Calculated properties

Task: estimate the PET-MAD-S 1.6 (machine-learned potential) result for the neutral tellurium vacancy (V_Te) in PtSeTe (P3m1, No. 156) (27-atom supercell, referenced to the pure elements) (remark: doubtful: it includes the strain energy of another functional's geometry).
Answer: defect formation enthalpy ΔHf 2.1 eV

Task: estimate the r²SCAN+D3(BJ) result for the neutral molybdenum vacancy (V_Mo) in molybdenum niobium sulfide (MoNbS4) (P-6m2, No. 187) ((0001) biaxial strain ε = -1.2%, 24-atom cell, relative to the pure elements).
Answer: defect formation enthalpy ΔHf 7.2 eV

Task: estimate the DFT-LDA result for the neutral sulfur vacancy (V_S) (site 3 of 5) in a sheet of ordered Sc2Se0.5S2.5 (30-atom supercell, referenced to the pure elements) (remark: doubtful: it includes the strain energy of another functional's geometry).
Answer: defect formation enthalpy ΔHf 2.7 eV

Task: estimate the GGA-PBEsol result for neutral interstitial palladium (Pd_i) in PtPdTe2Se2 (P3m1, No. 156) (36-atom supercell, referenced to the pure elements).
Answer: defect formation enthalpy ΔHf 0.2 eV